DFT results

potassium metaniobate (Pm-3m), at 16 GPa | LAK | me*: 0.42 mₑ
Mg5HgS4Se2 (P3m1), -4.5% biaxial strain in the (11-20) plane | DFT-r2SCAN | strong-absorption edge at α = 10 × 10⁴ cm⁻¹: 3.585 eV | power reflection coefficient at 589 nm: 15.87 % | index of refraction at 589 nm: 2.304 | extinction coefficient κ (λ = 589 nm): 0.194 | index of refraction at 193 nm: 2.892 | extinction coefficient κ (λ = 193 nm): 1.486